Calculated properties

## Ba2BiH (P4/nmm), temperature: 300, mass of: H, mass: 35.0
Boltzmann equation in r2SCAN, with H's mass set to 35 results
share of κ_lat due to interband phonon tunnelling at 300 K (r2SCAN, Boltzmann equation, mass substitution on one element): 4.51 %
relative weight of four-phonon processes in the scattering of heat-conducting phonons at 300 K after changing the mass of one atomic species (r2SCAN Boltzmann transport): 17.9 %
phonon mean free path at 50% cumulative lattice thermal conductivity at 300 K (BTE, r2SCAN, one element's mass changed): 12.7 nm
κ_ph,a (300 K, r2SCAN BTE, modified mass for one atomic species): 1.79 W/m-K
phonon thermal conductivity along the b axis at T = 300 K from r²SCAN Boltzmann transport calculations with the mass of one atomic species modified: 1.79 W/m-K
lattice thermal conductivity along the c axis at 300 K (BTE, r2SCAN, one element's mass modified): 1.25 W/m-K

## chalcopyrite CuAlS2 (I-42d), temperature: 300, mass of: Cu, mass: 6.9
Boltzmann equation in r2SCAN+rVV10, with Cu's mass set to 6.9 results
share of κ_lat due to interband phonon tunnelling at 300 K (r2SCAN, Boltzmann equation, mass substitution on one element): 0.54 %
relative weight of four-phonon processes in the scattering of heat-conducting phonons at 300 K after changing the mass of one atomic species (r2SCAN Boltzmann transport): 17.2 %
phonon mean free path at 50% cumulative lattice thermal conductivity at 300 K (BTE, r2SCAN, one element's mass changed): 398.8 nm
κ_ph,a (300 K, r2SCAN BTE, modified mass for one atomic species): 45.58 W/m-K
phonon thermal conductivity along the b axis at T = 300 K from r²SCAN Boltzmann transport calculations with the mass of one atomic species modified: 45.58 W/m-K
lattice thermal conductivity along the c axis at 300 K (BTE, r2SCAN, one element's mass modified): 50.06 W/m-K